Computed values

[r2SCAN] Co2MnMg (P4/mmm, no. 123), biaxial ε_∥ = -1.5%, (001) plane: DOS near E_F (about ±0.2 eV) = 0.778 states/eV per atom, average v_F = 2.567 10⁵ m/s, spin polarization near the Fermi level = -0.06 %, highest spin magnetic moment among all atomic sites = 2.547 μ_B, strain energy E_s = 4.069 meV atom⁻¹, average in-plane stress (tensile positive) = -3.583 GPa
[HSE06] In2Au5Ag (I4/mmm, no. 139) (remark: doubtful: it relaxed to a cell whose proportions differ from the given one's by over 8%): formation energy = -0.1 eV per atom
[r2SCAN] Hg2Li2PSb (R3m, no. 160): atomic volume = 22 Å^3/atom
[BEEF-vdW] GeGaSbSe (P3m1, no. 156): calculated bandgap energy = 0.5 eV